Computed values

compound  system  theory  remark  result
gas-phase reaction SiH2(thf) → SiH2 + THF  thf: tetrahydrofuran  a collision-limit estimate on r2SCAN-D4//PBE0-D3(BJ)  not checked against measurements  upper-bound log10 k(p→∞) at 200 °C, with k in s⁻¹ 6.4; upper-bound log10 k(p→∞) at 300 °C, with k in s⁻¹ 8.3; upper-bound log10 k(p→∞) at 400 °C, with k in s⁻¹ 9.6
α-cristobalite SiO2(101) with 4.9 single silanols per nm²  reaction Y-O-H* + Hf(NMe2)4 → Y-O-Hf(NMe2)3* + HNMe2 (next cycle's ligand exchange; following O-H* + YCp3 → O-Y(C5H5)2* + CpH and then O-Y(C5H5)2* + H2O → O-Y(C5H5)(OH)* + CpH and then O-Y(C5H5)(OH)* + H2O → O-Y(OH)2* + CpH; the grafted Y is bonded to three O and one OH of the surface), 1.63 nm² cell  rev-vdW-DF2//r2SCAN+rVV10  r2SCAN+rVV10 missed its lab check on barriers; a barrierless path may exist; a lower path may exist; a surface group had already gained or lost an atom, unlike in the equation; includes a rearrangement after desorption; the reference surface relaxed to a lower form; the starting fragment isn't quite the equation's  energetic span of the reaction path, desorption included (largest rise from any state to a later one) 0.19 eV
reaction 3/2 RuSi(s) + SiH3Cl(g) → 3/4 Ru2Si3(s) + 1/4 SiCl4(g) + 3/2 H2(g)  -  RPBE//rev-vdW-DF2  not checked against measurements  electronic contribution to the reaction energy -0.43 eV; free energy of reaction, ΔG_r, at 200 °C and a partial pressure of 1 bar for each gas -0.73 eV; free energy of reaction, ΔG_r, at 300 °C and a partial pressure of 1 bar for each gas -0.79 eV; free energy of reaction, ΔG_r, at 400 °C and a partial pressure of 1 bar for each gas -0.85 eV
a free-standing (001) film of 10 cation layers cut from anatase (I41/amd) TiO2  bare  one-shot HSE06 on r2SCAN+rVV10 orbitals and geometries  not checked against measurements; the k-mesh can miss a band edge  ionization energy averaged over both surfaces 7.50 eV